{"formula": "Si(100)-(2×1):H,NH2 (one of each per dimer, NH2 at the same end of every dimer in a row)", "case": "band of the rock of NH2 bonded to Hf and Si (one mode per cell) at the reacting site after the step N-H* + HfCl4 → N-HfCl3* + HCl, 1.2 nm² cell", "xc": "r2SCAN+rVV10", "remark": "not checked against measurements; this method's intensities are noisy on Si and Ge, and weak ones by twofold or more; the product may have lower forms", "out-of-plane IR intensity per cell [km/mol]": 0.4}